First-principles data

Crystal & Space group & Case & Functional & Remark & Result \\
\hline
TiN(111) with a complete O monolayer at the would-be N positions and 1/3 ML of H bound to O & - & C atom (in C3H9Si; bonded to 3 H and Si; one of 3 alike) of the adsorbed product of the step O-H* + SiMe3(NMe2) → O-SiMe3* + HNMe2, surface coverage 1.08 nm⁻² & r2SCAN on r2SCAN+rVV10 geometries & an idealized termination; the product may have lower forms; the hole is probably overscreened in this small cell & C Bader charge (core-hole state, incl. hole charge) -1.44 e; change in adsorbate Bader electron population from the ground state to the core-hole state (overestimates electron transfer) 0.23 \\
*SiF3 → *SiF2 + *F on C54-TiSi2(111) (Si-terminated) & - & - & r2SCAN+rVV10//rev-vdW-DF2 & not checked against measurements & reaction energy at infinite separation of the adsorbed species 0.57 eV \\
clean alpha-Al2O3 (0001) & - & reaction MoF6 → MoF5* + F* (dissociative adsorption), surface cell area 1.37 nm² & r2SCAN+rVV10 & this method missed its lab check on barriers; a barrierless path may exist; a lower path may exist; the path was followed in a higher electronic state; the saddle covers only part of the step; the saddle may be that of another motion; the surface has already gained unpaired spins & forward reaction barrier from the adsorbed state 0.88 eV \\
substitutional Mo at the Al site 4.1 Å below the Al/Co-terminated CoAl(110) surface & - & - & rev-vdW-DF2 & this method missed its lab check on pure metals & Mo-for-Al substitution energy vs. solid molybdenum and aluminum 1.68 eV \\
B1 lead sulfide & - & Sn_Pb, atoms exchanged with reservoirs of the pure elements & rev-vdW-DF2 with HSE06 band edges & not checked against measurements & E_form (E_F at midgap) 0.20 eV; energetically most favorable charge state, Fermi level halfway between VBM and CBM 0.00 e \\
gas-phase reaction LaCl2(SH) → LaCl2 + SH & - & - & a collision-limit estimate on ωB97M-V//PBE0-D3(BJ) & not checked against measurements & log10 of the upper limit to the high-pressure-limit rate constant (s⁻¹) at 200 °C -27.2; log10 of the upper limit to the high-pressure-limit rate constant (s⁻¹) at 300 °C -19.5; log10 of the upper limit to the high-pressure-limit rate constant (s⁻¹) at 400 °C -14.1 \\
the gas-phase dissociation HfCpCl3⁺ → HfCl3 + Cp⁺ & - & - & ωB97M-V//ωB97X-D3(BJ) & not checked against measurements & fragmentation energy at 0 K 3.55 eV \\
rhenium & P63/mmc, No. 194 & Ti diffusion by exchange with a vacancy, replacing rhenium, with a rhenium-site vacancy as its partner & optB86b-vdW on r2SCAN geometries & the same calculation in r2SCAN missed its lab check on differences between solutes & E_a for diffusion, equilibrium c_v 4.76 eV; E_a for diffusion at constant c_v 1.43 eV \\
bare (0001) surface of hexagonal La2O3 & - & top La atom (originally bonded to 6 O) carrying 2 hfac (the surface has 2 H on its O atoms), surface unit cell of 1.20 nm² & r2SCAN+rVV10 & - & atomic charge of La from Bader analysis 2.17 e; total Bader charge of the ligands -1.79 e; outward atomic displacement of La 0.07 Å; length of the shortest bond between La and a surface atom 2.33 Å; number of bonds still linking the La atom to the surface 5 \\
(Ca, Hf)-codoped w-Al0.67Sc0.33N with Ca on 2.08% and Hf on 2.08% of cation sites & - & σ = 0, Al30Sc16HfCaN48 SQS (one configuration), lowest path found for P reversal of 48 f.u., no constraint on the path & r2SCAN+rVV10 & not checked against measurements; its saddle is one of uniform reversal & ferroelectric switching barrier 69.0 meV per formula unit \\
Y3Ge4 (yttrium germanide) & Cmcm, No. 63 & r2SCAN-relaxed structure, a < b < c & r2SCAN + Boltzmann transport with a constant mean free path & not checked against measurements & relative resistivity change in a transverse magnetic field (orbital effect, averaged over three axes, B times mean free path of 100 T nm) 1.5 %; relative resistivity change in a transverse magnetic field (orbital effect, averaged over three axes, B times mean free path of 1000 T nm) 39 %; ordinary (orbital) longitudinal magnetoresistance averaged over three axes at a field–mean-free-path product of 100 T nm 0.66 %; ordinary (orbital) longitudinal magnetoresistance averaged over three axes at a field–mean-free-path product of 1000 T nm 8.6 % \\
monoclinic (P21/c) Hf0.5Zr0.5O2 with Mg on 9.38% of the cation sites and compensating vacancies on 4.69% of the O sites & - & stress-free, one quasi-random Zr15Hf14Mg3O61 cell & r2SCAN+rVV10 & - & effective CN of Mg 5.7; mean interatomic distance from Mg to its bonded neighbors 2.111 Å; effective CN of Hf 6.5; mean interatomic distance from Hf to its bonded neighbors 2.112 Å; effective CN of Zr 6.5; mean interatomic distance from Zr to its bonded neighbors 2.134 Å \\
regular Si-O bond near the interface of nitrided SiO2 on 4H-SiC(11-20) & - & 0.7 Å into the amorphous SiO2 from interface 1, total charge 0, reaction: Si-O + H2O → Si-OH + H-O & r2SCAN & one path at one site in one model; may include a change elsewhere in the stack; not checked against measurements & forward reaction barrier 1.25 eV; backward barrier 0.30 eV; ΔE = E_final − E_initial 0.95 eV \\
single gas-phase pair of neutral K and Cd atoms & - & lowest-energy state found, with respect to the isolated atoms & scalar-relativistic r2SCAN & not checked against measurements & energy relative to the separated atoms at R = 0.6 Å 953.4 eV; energy relative to the separated atoms at R = 0.7 Å 558.3 eV; energy relative to the separated atoms at R = 0.8 Å 334.4 eV; energy relative to the separated atoms at R = 0.9 Å 209.7 eV; energy relative to the separated atoms at R = 1 Å 137.3 eV; energy relative to the separated atoms at R = 1.1 Å 92.56 eV \\
MnP-type nickel monosilicide & Pnma, No. 62 & (101) single crystal, transport along [010], fully diffuse surface scattering (p = 0) & r2SCAN + a Boltzmann size-effect model & not checked against measurements; its bulk resistivity comes from a calculation that missed its lab check & film resistivity ρ at t = 5 nm, T = 295 K 20.8 μΩ·cm; film resistivity ρ at t = 10 nm, T = 295 K 15.4 μΩ·cm; film resistivity ρ at t = 20 nm, T = 295 K 12.3 μΩ·cm \\
gas-phase dissociative electron attachment e⁻ + PCl2(OtBu) → PCl2⁻ + OtBu & - & - & B2GP-PLYP-D3(BJ)//ωB97X-D3(BJ) & not checked against measurements & 0 K thermochemical threshold energy 2.18 eV \\
the reaction H2O* + O* → 2 OH* on Co(0001) & - & - & RPBE//rev-vdW-DF2 & a lower minimum lies just before the saddle & activation energy E_a (reference: reactants adsorbed separately) 0.40 eV \\
low-density a-InGaZnO4 model with ρ = 4.75 g·cm⁻³ & - & Zn atom (bonded to 4 O at 1.90 to 2.02 Å), melt-quench model no. 2, without defects & r2SCAN & such values missed their lab check; a learned potential made the glass & ⁶⁷Zn quadrupole coupling constant (C_Q) 22.0 MHz; electric-field-gradient (EFG) asymmetry η 0.37 \\
the reaction AlHF2* → AlF2* + H* on Mo(110) & - & - & harmonic transition-state theory on RPBE//rev-vdW-DF2 & a bond is so stretched that an adsorbate may be little more than its pieces & decadic logarithm of the forward rate coefficient in s⁻¹ at 200 °C 13.0; decadic logarithm of the forward rate coefficient in s⁻¹ at 300 °C 13.1; decadic logarithm of the forward rate coefficient in s⁻¹ at 400 °C 13.1 \\
zirconia & Pca21, No. 29 & Pt_Zr & DD-RSH-CAM & a charge may not be stable & emission linewidth at room temperature for hole capture by the -1 charge state 0.81 eV \\
reaction CH3O* → HCHO* + H* on Si-terminated ZrSi2(021) (axes c < a < b) & - & - & harmonic transition-state theory on RPBE//rev-vdW-DF2 & - & decadic logarithm of the forward rate coefficient in s⁻¹ at 200 °C -5.4; decadic logarithm of the forward rate coefficient in s⁻¹ at 300 °C -2.3; decadic logarithm of the forward rate coefficient in s⁻¹ at 400 °C -0.2; base-10 logarithm of the per-site reverse rate constant in s⁻¹ at 300 °C and unit coverages 1.3 \\
H2* on Ru(10-15) & - & - & detailed balance with unit sticking on rev-vdW-DF2 & this method missed its lab check on binding energies & log10(k_des/s⁻¹) at 200 °C 7.9; log10(k_des/s⁻¹) at 300 °C 9.0; log10(k_des/s⁻¹) at 400 °C 9.7 \\
reaction Rh(acac)3(g) + 24 N2O(g) → Rh(s) + 15 CO2(g) + 21/2 H2(g) + 24 N2(g) & - & acac: acetylacetonate & rev-vdW-DF2 & this method missed its lab check, putting depositions too far uphill & reaction energy (electronic) -51.82 eV; Gibbs free energy change at 200 °C for gaseous reactants and products each at 1 bar -71.13 eV; Gibbs free energy change at 300 °C for gaseous reactants and products each at 1 bar -74.50 eV; Gibbs free energy change at 400 °C for gaseous reactants and products each at 1 bar -77.93 eV \\
Si(111), with one H on each top Si atom, after replacing 2.6 H per nm² by F & - & removal of one surface atom as SiF2(g), 1.15 nm² cell & rev-vdW-DF2//r2SCAN+rVV10 & not checked against measurements; an upper bound & ΔE_rem (minimum over sites found, any ligands supplied by the surface) 5.44 eV \\